Computed values

Task: estimate the r2SCAN meta-GGA result for a (001) slab of strontium magnesium zinc phosphide (Sr2Mg3ZnP4) [C2/m].
Answer: surface energy 0.73 J/m2

Task: estimate the r2SCAN meta-GGA result for a (10-12) slab of platinum aluminum oxide (Pt3AlO2) [P-3m1].
Answer: surface energy 1.61 J/m2

Q: What does r²SCAN+rVV10 give for a (100) slab of magnesium cadmium telluride (Mg3CdTe4) [P-43m]?
A: The surface energy is 0.60 J/m2.

Task: estimate the r2SCAN meta-GGA result for a (001) slab of Y-Co compound YCo [I4_1/amd].
Answer: surface energy 0.81 J/m2